Computed values

compound	symmetry	system	theory	adsorption energy of CO by r2SCAN [eV]
rhombohedral Ba2Pd17 intermetallic	R-3m	(10-11) surface, slab: large	r2SCAN meta-GGA	-2.32
orthorhombic TaFeSi2 (tantalum iron silicide)	Immm	(110) surface, slab: large	r2SCAN meta-GGA	-1.46